Computed values

Task: estimate the ωB97M-V//r²SCAN+rVV10 result for bis(tert-butylimido)bis(dimethylamido)molybdenum adsorbed on a full inhibitor layer of butylphosphonic acid (bound by BuPO3H2 + OH* → PC4H10O3* + H2O; 3.4 per nm²) on amorphous SiO<sub>2</sub> surface with an OH density of 4.1 nm⁻² (1.45 nm² periodic slab model) (remark: not checked against measurements; one patch of a glass that a learned potential made; the slab has a lower form).
Answer: molecular ΔE<sub>ads</sub> (negative for binding) -1.07 eV

Q: What does rev-vdW-DF2//r²SCAN+rVV10 give for isopropoxodimethylaluminium adsorbed on a full inhibitor layer of acetic acid (bound by AcOH → C2H3O2* + ½ H2; 7.6 per nm²) on bare (0001) face of ruthenium (1.57 nm² periodic slab model) (remark: not checked against measurements; the inhibitors move aside, over an unknown barrier)?
A: The molecular ΔE<sub>ads</sub> (negative for binding) is -0.83 eV.